DFT results

Within r²SCAN, YPdCdGe2 [I-4m2] is found to have a cell volume per atom of 19.4 Å3/atom.
Ba2CaH6 [P-3m1] was studied in r²SCAN (remark: without LO-TO splitting), where its highest phonon wavenumber at q = 0 (without LO–TO splitting) equals 1193 1/cm.